First-principles data

the gas-phase reaction Zr(NMe2)(OMe)3 → Zr(NMe2)(OMe)2 + OMe was studied in a collision-limit estimate on CCSD(T)//PBE0-D3(BJ) (remark: not checked against measurements), where its upper limit of log10 k∞ (k∞ in s⁻¹) at 200 °C equals -33.1, its upper limit of log10 k∞ (k∞ in s⁻¹) at 300 °C equals -24.0 and its upper limit of log10 k∞ (k∞ in s⁻¹) at 400 °C equals -17.6.